Computed values

MS0 predicts that KLi2Sb (R3m) (remark: doubtful) has an orientationally averaged effective hole mass (harmonic average) of 0.430 mₑ.
PET-OMat-S (machine-learned potential) gives monoclinic In2AlP2N (Cm) an average volume per atom of 20.5 A^3/atom.
r2SCAN predicts that monoclinic InGa2P2Sb (Cm) (on the lattice of InGa2As2Sb) has an average distance from each atom to its closest neighbor of 2.517 Å and a mean distance d_avg of the 4 nearest atoms from the P site of 2.539 Å.
r2SCAN gives cubic ordered NiGa0.5Al0.5 (Fm-3m) a DOS near E_F (about ±0.2 eV) of 0.410 states/eV per atom, a ⟨v_F⟩ of 7.364 10⁵ m/s, an unscreened plasma energy averaged over polarisation directions of 7.346 eV and a bulk resistivity × MFP, directional mean of 7.202 10⁻¹⁶ Ω m².
AM05 predicts that rhombohedral La6FeRuBi2 (R3m) has an average volume per atom of 29.6 A^3/atom.
PBEsol+D3(BJ) predicts that monoclinic ordered Mg0.25Zn0.75S (Pm) has an average volume per atom of 19.9 A^3/atom.
PBEsol gives tetragonal BaMgAsBr (P4/nmm) (+2% biaxial strain in the (110) plane) a strain energy per atom of 4.853 meV per atom and a mean in-plane stress σ_∥ (positive = tensile) of 1.325 GPa.
r2SCAN gives wurtzite ZnO (P63mc) (+0.5% uniaxial strain along [1-100]) a strain energy per atom of 0.110 meV per atom and a uniaxial stress σ (positive in tension) of 0.600 GPa.
PET-OMAD-S (machine-learned potential) gives monoclinic NaCu2PSeS3 (Cm) a shear sound speed (polycrystalline) of 2.266 km s⁻¹ and a Debye characteristic temperature from elastic data of 283.3 K.
G0W0+BSE predicts that monoclinic CaV2O6 (C2/m) has a binding energy of the lowest Q = 0 exciton of 1.875 eV, an energy of the first bright exciton of 3.271 eV and a refractive index n at 589 nm with electron-hole interaction of 1.991.
PBEsol gives trigonal WRuN2 (P3m1) an average volume per atom of 11.1 A^3/atom.
r2SCAN gives Rb2Zn2H4ClF (I4/mmm) a crystal density of 3.901 g/cm3, an average distance from each atom to its closest neighbor of 2.257 Å, a unit-cell edge length a of 5.722 Å, a lattice parameter c of 9.365 Å and a mean distance d_avg of the 5 nearest atoms from the Zn site of 2.064 Å.
PBEsol+DMFT predicts that tetragonal MnCdTe2 (P-4m2) has a largest screened d-shell local moment in the paramagnetic phase of 4.830 μ_B and a largest instantaneous d-shell magnetic moment of 4.848 μ_B.
HSE06 gives orthorhombic TaW3Ni2 (Fmm2) an average volume per atom of 14.3 A^3/atom.
MACE-MPA-0 (machine-learned potential) predicts that tetragonal K2SrMgBi2 (P-4m2) has an average volume per atom of 39.2 A^3/atom.
HSE06 gives Mg2AgGaSe4 (I-42m) a calculated minimum direct band gap of 2.488 eV.
PBEsol+DMFT gives antiperovskite Co3CuN a largest screened d-shell local moment in the paramagnetic phase of 0.869 μ_B, a largest instantaneous d-shell magnetic moment of 1.601 μ_B and a m*/m_band of 2.927.
LDA gives orthorhombic PtSi a DOS near E_F (about ±0.2 eV) of 0.234 states/eV per atom.
GW (G0W0 from r²SCAN) predicts that monoclinic Bi3SbO2S4 (Cm) has a calculated VBM–CBM gap of 1.96 eV.
r2SCAN predicts that La4NiAl3 (Pmm2) has a crystal density of 5.205 g/cm3, an average distance from each atom to its closest neighbor of 2.795 Å, a unit-cell edge length a of 4.396 Å, a unit-cell edge length b of 4.692 Å, a lattice parameter c of 10.75 Å and a mean distance d_avg of the 2 nearest atoms from the Al site of 2.569 Å.
HSE06 predicts that Cu2ZnSnSe2S2 (Cmm2) has a highest Γ-point phonon frequency of the simulation cell of 322.9 cm⁻¹ and an E_mix (ref. Cu2ZnSnS4 and Cu2ZnSnSe4, both P-42m) of 6.847 meV per atom.
optB88-vdW gives orthorhombic InScO3 (Imma) (remark: doubtful: it includes the strain energy of another functional's geometry) a ΔE_f of -2.72 eV atom⁻¹.
HSE06 gives rhombohedral MgY2GeO6 (R-3) a calculated VBM–CBM gap of 6.81 eV.
EV93 predicts that SrCaBeP2 (Cmc21) has an orientationally averaged effective hole mass (harmonic average) of 0.437 mₑ.